First-principles data

According to DFT-r2SCAN, B impurity at the bcc-W Σ19(116)[1-10] STGB (W substitutional site, 0.9 Å off the boundary plane, 1 solute/0.62 nm²) (remark: this method missed its lab check) has an E_seg relative to an interstitial site in bulk W (negative if bound) of -2.80 eV.